rock-salt CeTe; r²SCAN+rVV10; 5d-projected electron count per Ce site in the occupied bands: 2.1; 4f-projected electron count per Ce site in the occupied bands: 1.3; mean energy of the filled cerium 4f states measured from the Fermi level: -0.62 eV; 5s-projected electron count per Te site in the occupied bands: 1.6; mean energy of the filled tellurium 5s states measured from the Fermi level: -12.26 eV; 5p-projected electron count per Te site in the occupied bands: 4.4
Ta3Br7 (space group Cmce); r²SCAN+rVV10; elastic tensor component C11: 70.7 GPa; elastic tensor component C12: 10.3 GPa; elastic tensor component C13: 19.5 GPa; elastic tensor component C22: 24.8 GPa; elastic tensor component C23: 9.2 GPa; elastic tensor component C33: 41.0 GPa